First-principles data

* gallium bismuthide, slab cut parallel to the (110) plane, about 11 Å thick, with arsenic in place of the outermost bismuth: GGA-PBEsol (remark: doubtful) density of states within about 0.2 eV of the Fermi level 0.076 states/eV per atom
* Hf2TiSe6 (C2/m), sheet, 2 layers: PBE+D3(BJ) (remark: doubtful) density of states within about 0.2 eV of the Fermi level 0.129 states/eV per atom
* (010) intermetallic NbWMo surface (Fmm2), film thickness 9.0 Å: GGA-PBEsol density of states within about 0.2 eV of the Fermi level 0.753 states/eV per atom
* (110) ordered Ta0.25Nb0.75 surface (Fm-3m), film thickness 9.4 Å: GGA-PBE density of states within about 0.2 eV of the Fermi level 1.370 states/eV per atom
* zirconium ditelluride (P-3m1), 2D form, 2-layer-thick film: r²SCAN density of states within about 0.2 eV of the Fermi level 0.259 states/eV per atom
* (100) intermetallic Fe2Co5 surface (C2/m), film thickness 3.9 Å: GGA-PBE density of states within about 0.2 eV of the Fermi level 1.484 states/eV per atom, spin polarisation near the Fermi level -74.20 %, largest spin moment on one atom 2.831 μB
* molybdenum, slab cut parallel to the (110) plane, about 9 Å thick, with tungsten in place of the outermost molybdenum: revPBE density of states within about 0.2 eV of the Fermi level 0.770 states/eV per atom
* bismuth vanadium carbide (BiVC2) (P3m1): rev-vdW-DF2 density of states within about 0.2 eV of the Fermi level 0.503 states/eV per atom
* (001) fcc silver surface, film thickness 10.4 Å: SCC-DFTB (tight binding) density of states within about 0.2 eV of the Fermi level 0.318 states/eV per atom
* (10-10) titanium aluminide surface (P-3m1), film thickness 10.2 Å: GGA-PBEsol density of states within about 0.2 eV of the Fermi level 1.019 states/eV per atom
* (0001) intermetallic MgAl2 surface (P-3m1), film thickness 7.2 Å: GGA-PBE density of states within about 0.2 eV of the Fermi level 0.612 states/eV per atom
* Nb2CP MAX phase: rev-vdW-DF2 density of states within about 0.2 eV of the Fermi level 0.323 states/eV per atom
* (0001) praseodymium(III) oxide surface (P-3m1), film thickness 5.9 Å: GGA-PBE density of states within about 0.2 eV of the Fermi level 1.856 states/eV per atom, spin polarisation near the Fermi level 100 %, largest spin moment on one atom 1.941 μB
* (100) intermetallic GaAl5 surface (C2/m), film thickness 18.1 Å: GGA-PBEsol density of states within about 0.2 eV of the Fermi level 0.440 states/eV per atom
* HfTiN2 (P4/mmm), (110) surface, 8.8 Å film: DFT-LDA density of states within about 0.2 eV of the Fermi level 0.469 states/eV per atom
* magnesium platinum silicide (Mg2PtSi), slab cut parallel to the (10-10) plane, thickness ≈ 7 Å, indices referred to the ordered cell: AM05 density of states within about 0.2 eV of the Fermi level 0.456 states/eV per atom
* (10-10) L11 NiCu surface (R-3m), film thickness 5.7 Å: GGA-PBEsol density of states within about 0.2 eV of the Fermi level 1.111 states/eV per atom, largest spin moment on one atom 0.629 μB
* (110) intermetallic Li2AuSn surface (F-43m), film thickness 4.6 Å: PBE+D3 density of states within about 0.2 eV of the Fermi level 0.380 states/eV per atom
* (11-20) intermetallic NiPt surface (R-3m), film thickness 8.0 Å: revPBE density of states within about 0.2 eV of the Fermi level 1.653 states/eV per atom, spin polarisation near the Fermi level -68.94 %, largest spin moment on one atom 0.971 μB
* NiTi (P21/m): GGA-PBE density of states within about 0.2 eV of the Fermi level 0.671 states/eV per atom, mean Fermi velocity 2.063 10⁵ m/s
* intermetallic WNb (Cmmm): DFT-LDA density of states within about 0.2 eV of the Fermi level 0.566 states/eV per atom, mean Fermi velocity 8.215 10⁵ m/s
* ordered TiSi0.5Ge0.5 (C2/m): r²SCAN+SOC density of states within about 0.2 eV of the Fermi level 0.511 states/eV per atom, mean Fermi velocity 3.586 10⁵ m/s
* cadmium cobalt telluride (CdCoTe2) (R3m), (11-20)-oriented surface, film thickness 6.4 Å: GGA-PBEsol (remark: not the ground state) density of states within about 0.2 eV of the Fermi level 1.011 states/eV per atom, largest spin moment on one atom 1.970 μB
* (001) ordered In0.5Ga0.5Bi surface (P-4m2), film thickness 19.0 Å: PBE+D4 (remark: doubtful: the k-mesh, or the interpolation on it, may be too coarse) density of states within about 0.2 eV of the Fermi level 0.288 states/eV per atom